DFT results

Within DFT-r2SCAN, V6RhAs (Pm-3) is found to have an electrons per atom (filled shells, V 3d) of 4.0, a band centre from the Fermi level (filled shells, V 3d) of -1.82 eV, an electrons per atom (filled shells, Rh 4d) of 8.1, a band centre from the Fermi level (filled shells, Rh 4d) of -3.76 eV, an electrons per atom (filled shells, As 4s) of 1.5 and a band centre from the Fermi level (filled shells, As 4s) of -12.77 eV. orthorhombic Mg3O2H2F4 (Pnnm) was studied in DFT-r2SCAN, where its electrons per atom (filled shells, O 2p) equals 5.3, its band centre from the valence band top (filled shells, O 2p) equals -1.44 eV, its electrons per atom (filled shells, H 1s) equals 0.3, its band centre from the valence band top (filled shells, H 1s) equals -4.50 eV, its electrons per atom (filled shells, F 2p) equals 5.8 and its band centre from the valence band top (filled shells, F 2p) equals -2.71 eV.